Computed values

Co8Pd in I4/mmm, #139, neutral cobalt vacancy defect (next to 11 Co and 1 Pd), 27-atom simulation cell; DFT-PBEsol; density of states within about 0.4 eV of the Fermi level: 1.101 states/eV per atom; spin polarisation near the Fermi level: -62.80 %; net spin moment of the cell: 39.2 μB; largest spin moment on one atom: 1.778 μB
Pd6CuAs in I4/mmm, #139, (100) slab, 8.1 Å thick layer; DFT-PBEsol; surface energy: 1.56 J/m²
U2SbN2 in I4/mmm, #139, (101) slab, 7.3 Å thick layer; HISS; net magnetic moment: 0.60 μB per atom
Rb3KAg2P2 in Pm, Hg substituting for Ag, 1 in 8; DFT-r2SCAN; lattice constant a: 6.381 Å; lattice constant b: 6.076 Å; lattice constant c: 6.562 Å; change in volume per atom: 0.862 %